Compound & Theory & Band offset CBM(second layer) − CBM(first layer) [eV] & Calculated bandgap of the first layer [eV] & Calculated bandgap of the second layer [eV] \\
\hline
β-(Al$_x$Ga$_{1-x}$)$_2$O$_3$ (x = 0.25)/β-(Al$_x$Ga$_{1-x}$)$_2$O$_3$ (x = 0.625) heterojunction (substrate: β-Ga$_2$O$_3$(010)) & a dielectric-dependent hybrid + spin-orbit coupling & 0.795 & 5.440 & 6.367 \\
β-Al$_{0.5}$In$_{0.25}$Ga$_{1.25}$O$_3$/β-Al$_{0.25}$In$_{0.25}$Ga$_{1.5}$O$_3$ heterojunction (substrate: β-Al$_{0.5}$In$_{0.25}$Ga$_{1.25}$O$_3$(010)) & a dielectric-dependent hybrid + spin-orbit coupling & -0.234 & 5.135 & 4.974 \\